CaGa₃Sc₂ (space group No. 123) by r2SCAN meta-GGA => volume 20.3 Å³/atom
Fe₄Mo (space group No. 87) by r2SCAN meta-GGA => elastic constant (C11) 311 GPa, elastic constant (C12) 133 GPa, elastic constant (C13) 155 GPa, elastic constant (C33) 273 GPa, elastic constant (C44) 105 GPa, elastic constant (C66) 85.1 GPa